First-principles data

Task: estimate the HSE06+D3 result for rhombohedral AlAsTeZn (No. 160).
Answer: ΔHf -0.5 eV per atom

Q: What does DFT-r2SCAN give for trigonal Cu2P2Y (No. 164)?
A: The ΔHf is -0.8 eV per atom.

Q: What does DFT-HSE06 give for NdSiBO5 (P31)?
A: The ΔHf is -3.1 eV per atom.

Task: estimate the r2SCANh result for Rb2TiCl4F2 (C2/m).
Answer: ΔHf -2.6 eV per atom

Q: What does DFT-r2SCAN give for tetragonal Cu8Ni4Sr (No. 139)?
A: The ΔHf is 0.0 eV per atom.

Q: What does r2SCAN+rVV10 give for AgSb2As (P4mm)?
A: The ΔHf is 0.1 eV per atom.

Q: What does DFT-r2SCAN give for Tl4Bi (R-3m)?
A: The ΔHf is 0.0 eV per atom.

Task: estimate the DFT-r2SCAN result for TiP (P63/mmc).
Answer: ΔHf -1.3 eV per atom
As measured, it has a formation enthalpy of -283 kJ/mol (hexagonal, 298 K).

Q: What does DFT-r2SCAN give for rhombohedral Al4C5Hf2 (No. 166)?
A: The ΔHf is -0.5 eV per atom.

Task: estimate the r2SCAN+rVV10 result for Ca2Bi2O5 (P-1).
Answer: ΔHf -2.2 eV per atom

Q: What does r2SCANh give for tetragonal AlCuHg2Se4 (No. 82)?
A: The ΔHf is -0.6 eV per atom.

Task: estimate the r2SCAN+rVV10 result for orthorhombic Ca2Pb5Tl (No. 55).
Answer: ΔHf -0.4 eV per atom

Task: estimate the r2SCAN+U+rVV10 result for monoclinic Co3Li4O16Sb5 (No. 8).
Answer: ΔHf -1.7 eV per atom

Task: estimate the DFT-r2SCAN result for Cu13Al3 (Amm2).
Answer: ΔHf -0.1 eV per atom

Task: estimate the DFT-r2SCAN result for monoclinic AuCa4Pd (No. 15).
Answer: ΔHf -0.6 eV per atom

Task: estimate the DFT-r2SCAN result for Sc5Ni2Bi (I4/mcm).
Answer: ΔHf -0.5 eV per atom

Q: What does DFT-r2SCAN give for SrPtGe2 (Immm)?
A: The ΔHf is -0.8 eV per atom.

Task: estimate the r2SCAN+rVV10 result for Cu2SiSe3 (Cc).
Answer: ΔHf -0.3 eV per atom

Q: What does r2SCAN+rVV10 give for monoclinic S4Y3 (No. 12)?
A: The ΔHf is -2.4 eV per atom.

Task: estimate the DFT-r2SCAN result for hexagonal HfTi10Zr (No. 187).
Answer: ΔHf 0.1 eV per atom

Task: estimate the DFT-r2SCAN result for tetragonal Fe8Mn (No. 139).
Answer: ΔHf 0.0 eV per atom

Q: What does DFT-r2SCAN give for hexagonal GaLaZn (No. 194)?
A: The ΔHf is -0.6 eV per atom.

Task: estimate the DFT-r2SCAN result for Mn2VGe (Fm-3m).
Answer: ΔHf -0.2 eV per atom

Task: estimate the r2SCAN+rVV10 result for triclinic Cd2CP2O6Cl2·5H2O (No. 2).
Answer: ΔHf -1.3 eV per atom